[RPBE//rev-vdW-DF2] MoI₄* + SiI₃* → MoI₃* + SiI₄* on Mo₅Si₃(110) (Si termination) (remark: this method puts whole depositions too far uphill): ΔE_rxn (species adsorbed separately) = -1.65 eV
[B2GP-PLYP-D3(BJ)//ωB97X-D3(BJ)] the gas-phase dissociative ionization e⁻ + MoOCl(OMe) → MoO(OMe)⁺ + Cl + 2 e⁻ (remark: not checked against measurements): thermodynamic energy threshold E_thr at 0 K = 11.91 eV
[PBEsol] C in an interstitial site at the coincidence boundary between WSi₂(110) (tetragonal) and SiC(111) (3C polytype, Si-terminated), 0.71 nm² of interface per solute atom, surface cell ratio 4:9, relative rotation 0.2°, residual SiC strain -1.7% / -2.5% (remark: the same calculation in r2SCAN missed its lab check; an idealized interface, with no sites tried inside the SiC; includes a transfer of charge that parted faces wouldn't have): free-surface minus interface segregation energy per solute atom (Rice-Wang, negative = embrittling), with the solute on the SiC fracture surface = -0.44 eV
[CCSD(T)//ωB97X-D3(BJ)] reaction GeCl(OH)₂(g) → GeCl(OH)(g) + OH(g) (remark: not checked against measurements): bond strength (BDE, 0 K) = 2.10 eV
[RPBE ΔSCF on r2SCAN+rVV10 geometries] clean Ru(0001), C atom (in C12H10Mo; bonded to H and 2 C, and to 2 Ru of the surface) of reacted Mo(C6H6)2 (split into C12H10Mo (on Ru) and 2 × H (on Ru)), areal coverage of 0.99 per square nanometer (remark: not checked against measurements; other products may be lower): core-level C 1s binding-energy shift (relative to C bonded to H, 2 C and Mo in gaseous Mo(C6H6)2, after adding the adsorbate-free surface's work function) = -0.26 eV
[ωB97M-V//r2SCAN+rVV10] acetone adsorbed on Si(100)-(2×1), with one Cl on each dimer atom, coverage 0.85 per nm², intact (remark: not checked against measurements; at best metastable, as a reacted form is lower in r2SCAN+rVV10): E_ad (negative values indicate attraction to the surface) = -0.28 eV
[r2SCAN ΔSCF on r2SCAN+rVV10 geometries] bare α-Al2O3(0001), Ta atom (in C8H24N4Ta; bonded to 4 N, and to O of the surface) of reacted Ta(NMe2)5 (split into C8H24N4Ta (on Al and O) and C2H6N (on Al)), coverage 0.73 per nm² (remark: not checked against measurements; other products may be lower; less sure, as electrons probably drifted into a level that the hole pulls down; less sure for a transition metal in a compound): core-level Ta 4f7/2 binding-energy shift (relative to Ta bonded to 5 N in gaseous Ta(NMe2)5) = 1.52 eV, final-state (screening) part of the Ta 4f7/2 shift (relative to Ta bonded to 5 N in gaseous Ta(NMe2)5) = -0.93 eV
[harmonic transition-state theory on optB88-vdW//rev-vdW-DF2] Cp–SiI₂ bond scission in adsorbed cyclo[CH(SiI₂)CHCHCHCH] on Ni-terminated δ-Ni₂Si(100) (both fragments adsorbed, axes b < a < c) (remark: the same calculation in rev-vdW-DF2 missed its lab check on barriers; a bond is so stretched that an adsorbate may be little more than its pieces): log10 k_b (s⁻¹ per site, unit coverages) at 300 °C = 2.5